Computed values

BeS$_{2}$Se$_{2}$Zn$_{3}$ (Cmm2) was studied in PBEsol, where its mean electronic relative permittivity equals 6.459 and its long-wavelength refractive index (mean over directions) equals 2.542.